{"compound": "Sr2Zn3GaSn4", "space_group": "P-4m2", "method": "DFT-r2SCAN", "Im ε_inter at ħω = 0.5 eV": 34, "Im ε_inter at ħω = 0.75 eV": 14, "Im ε_inter at ħω = 1 eV": 16, "Im ε_inter at ħω = 1.25 eV": 15, "Im ε_inter at ħω = 1.5 eV": 17, "Im ε_inter at ħω = 2 eV": 25}
{"compound": "MoFeNiRh", "space_group": "I-4m2", "method": "DFT-r2SCAN", "small-sphere absorption in water over the 400–700 nm range [μm²/μm³]": 7.2, "small-sphere absorption in water over the 700–1350 nm range [μm²/μm³]": 2.8}